DFT results

| formula | space group | system | method | remark | near-Fermi-level density of states (DOS, window half-width ≈ 0.2 eV) [states/eV per atom] |
|---|---|---|---|---|---|
| V₃S₄ (trivanadium tetrasulfide) | P6₃/m, #176 | (0001)-oriented surface, 8.0 Å thick | rev-vdW-DF2 | - | 0.955 |
| Ta₂HfO₆ | I4/mmm, #139 | (100)-oriented surface, 5.3 Å thick | revPBE | - | 0.611 |
| PdCoSi₂ | P2₁, #4 | - | PBE | - | 0.448 |
| β1-NiZn | P4/mmm | (110) surface, 11.3 Å film | PBE | - | 0.390 |
| In (indium metal) | - | film, in (110) orientation,, ~15 Å thick, outermost In replaced by Sb | PBE | - | 0.577 |
| NiAl | R-3m | (10-10) surface, 4.7 Å film | r²SCAN | - | 0.581 |
| Al₂CuRu | P4/mmm, #123 | (110)-oriented surface, 6.4 Å thick | BLYP | - | 0.395 |
| MoCrCN | P3m1, #156 | (11-20)-oriented surface, 8.4 Å thick | r²SCAN | doubtful | 0.506 |